Computed values

Crystal & Space group & Case & Functional & r2SCAN electron-phonon resistivity at 300 K, SOC-corrected where applicable [μΩ-cm] & Electron MFP at 300 K (r²SCAN, incl. SOC correction if any) [nm] \\
\hline
Sc2SeS & P63/mmc & spin-orbit: if heavy & phonons alone in r2SCAN, at 300 K & 42.93 & 7.8 \\